r2SCAN meta-GGA predicts that an H atom (of a hydroxyl; nearest O at 1.005 and 1.58 Å; its O has Zn at 1.90 Å (which has 4 O), Zn at 1.95 Å (4 O), Ga at 2.26 Å (5 O)) at interstitial H (charge +1; as a hydroxyl; nearest metals Ga at 2.3 Å, Zn at 2.4 Å, Zn at 2.4 Å, Ga at 2.7 Å and Ga at 3.0 Å) in amorphous In-Ga-Zn oxide (In:Ga:Zn = 1:4:1) (remark: such values missed their lab check, which had only other elements; a learned potential made the glass) has a NQCC C_Q for ²H of 0.178 MHz and a quadrupolar asymmetry parameter η$_Q$ of 0.05.
r2SCAN meta-GGA gives an H atom (neighbours Ga at 1.53 Å (which has 3 O), In at 2.38 Å (5 O); nearest O at 2.40 and 2.57 Å) at an O vacancy holding one H (charge -1; as H on metal; the missing O was bonded to 2 In and 2 Ga; nearest metals In at 1.6 Å, In at 2.0 Å, Ga at 2.2 Å, Ga at 3.0 Å and Ga at 3.3 Å) in amorphous In-Ga oxide (In:Ga = 2:1) (remark: such values missed their lab check, which had only other elements; a learned potential made the glass; it may ionize in a larger cell; metals trap two of the electrons, and in HSE06 such forms are almost never as stable as charge +1; includes a lasting rearrangement of the glass) a NQCC C_Q for ²H of 0.087 MHz and a quadrupolar asymmetry parameter η$_Q$ of 0.06.